Simulation summary

Ga<sub>13</sub>Ge<sub>2</sub> (gallium germanide) (R-3m), Cl replacing Ga (next to 2 Ge), on 1 of 26 sublattice sites by PET-MAD-S 1.6 (machine-learned potential) → substitution energy -1.36 eV
3C-Ag, substitutional Co atom, on 1 of 27 sublattice sites by SevenNet-l3i5 (machine-learned potential) → substitution energy 1.29 eV
Sc<sub>4</sub>Ir<sub>7</sub>Si<sub>6</sub> (scandium iridium silicide) (Im-3m), Ge replacing Si, on 1 of 12 sublattice sites by GGA-PBE → substitution energy 0.52 eV
LiZnNbO4 (P4122), Ti substituting for Nb, 1 in 4 by MACE-MPA-0+D3(BJ) (machine-learned potential) → substitution energy -0.41 eV
Mn2NF (R-3m), O substituting for F, 1 in 7 by GGA-PBE (remark: not the ground state) → substitution energy -0.30 eV
Zn<sub>2</sub>SnGeO<sub>6</sub> (R3), Ga replacing Ge, on 1 of 4 sublattice sites by PET-OMat-S (machine-learned potential) → substitution energy 0.52 eV
GeBi2Sb2Te7 (P3m1), S substituting for Te (site 5 of 7), 1 in 21 by rev-vdW-DF2 (remark: doubtful) → substitution energy -0.21 eV
GeSi5 (P2/m), N substituting for Ge, 1 in 4 by PET-OMat-S (machine-learned potential) → substitution energy 0.86 eV
R8 Si (R-3), substitutional Ge atom (site 2 of 2), on 1 of 32 sublattice sites by r²SCAN → substitution energy 0.22 eV
YAgO<sub>2</sub> (yttrium silver oxide) (P6<sub>3</sub>/mmc), Cd replacing Ag, at a (0001) biaxial strain of +1.2% (ordered structure's axes), site fraction 1/8 by GGA-PBE → substitution energy 0.52 eV
CoPdSi (cobalt palladium silicide) (P-62m), Ge replacing Si (next to 6 Co and 3 Pd), on 1 of 9 sublattice sites by PET-OMat-S (machine-learned potential) → substitution energy 0.88 eV
CsCaCl<sub>3</sub> (cesium calcium chloride) (Cmmm), Lu replacing Ca, at a (110) biaxial strain of -1.5% (ordered structure's axes), site fraction 1/6 by PET-OMat-S (machine-learned potential) → substitution energy 1.15 eV
face-centered cubic Pt, substitutional Cu atom, on 1 of 27 sublattice sites by GGA-PBE → substitution energy -0.45 eV
In2GaAl3N6 (P3m1), C substituting for N (site 4 of 6), 1 in 18 by MACE-MPA-0 (machine-learned potential) → substitution energy 3.65 eV
stishovite (SiO<sub>2</sub>) (P4<sub>2</sub>/mnm), Sb replacing Si, on 1 of 8 sublattice sites by PET-OMat-S+D3(BJ) (machine-learned potential) → substitution energy 7.29 eV
Ga<sub>6</sub>AsSb<sub>5</sub> (Pmm2), Zn replacing Ga (site 1 of 4), on 1 of 12 sublattice sites by PW91 (remark: doubtful: it includes the strain energy of another functional's geometry) → substitution energy 0.61 eV
Li<sub>6</sub>SbBi (R-3m), Mg replacing Li (next to 1 Bi, 10 Li and 3 Sb), -0.5% (0001) biaxial strain ({111} of the parent cubic lattice), 1 out of 24 replaced by vdW-DF (remark: doubtful) → substitution energy 1.40 eV
MgZn<sub>2</sub>O<sub>3</sub> (magnesium zinc oxide) (Pmm2), N replacing O (site 4 of 4), on 1 of 24 sublattice sites by r²SCAN → substitution energy 5.33 eV
layered LiTiO<sub>2</sub> (R-3m), Al replacing Li, on 1 of 7 sublattice sites by PET-OMat-S (machine-learned potential) → substitution energy 0.90 eV
As<sub>3</sub>SbSeTe<sub>5</sub> (P1), I replacing Te (site 4 of 5), on 1 of 15 sublattice sites by r²SCAN (remark: doubtful: it includes the strain energy of another functional's geometry) → substitution energy 0.08 eV
Sb<sub>3</sub>AsSe<sub>3</sub> (R3m), Sn replacing As, on 1 of 4 sublattice sites by PET-OMat-S (machine-learned potential) → substitution energy -0.34 eV
GaAlNP (P3m1), Sn replacing Ga, on 1 of 9 sublattice sites by PBE+D3 (remark: doubtful: it includes the strain energy of another functional's geometry) → substitution energy 2.29 eV
NiCu2 (Fm-3m), Mn substituting for Ni, 1 in 8 by GGA-PBEsol → substitution energy 0.54 eV
intermetallic LaPdCu<sub>4</sub> (R3m), In replacing Pd, on 1 of 4 sublattice sites by PET-OMat-S (machine-learned potential) → substitution energy 1.51 eV
TiPtSe4 (P-3m1), Sb substituting for Pt, 1 in 6 by PET-MAD-S 1.6 (machine-learned potential) (remark: doubtful: it includes the strain energy of another functional's geometry) → substitution energy 0.79 eV
Ta<sub>3</sub>CN<sub>2</sub> (Cm), P replacing N (site 1 of 2), on 1 of 12 sublattice sites by r²SCAN → substitution energy 2.82 eV
SiGe (P-6m2), In replacing Si, on 1 of 18 sublattice sites by PET-OMat-S (machine-learned potential) → substitution energy 0.90 eV
W2MoSi6 (Fmmm), Cr substituting for W, 1 in 6 by r²SCAN → substitution energy 0.43 eV
Al<sub>6</sub>Sb<sub>5</sub>As (Pm), Ge replacing Sb (site 2 of 5), on 1 of 10 sublattice sites by GGA-PBEsol → substitution energy 0.75 eV
InAlO<sub>3</sub> (indium aluminum oxide) (R3c), Ga replacing Al, on 1 of 8 sublattice sites by GGA-PBEsol → substitution energy 2.97 eV
Ge<sub>2</sub>Si (P3m1), Al replacing Si (site 1 of 2), +4.5% (0001) biaxial strain ({111} of the parent cubic lattice), 1 out of 8 replaced by GGA-PBEsol → substitution energy 0.32 eV
intermetallic AuCuSnBi (P3m1), Ga replacing Sn, on 1 of 9 sublattice sites by PBE+D3 (remark: doubtful: it includes the strain energy of another functional's geometry) → substitution energy -0.01 eV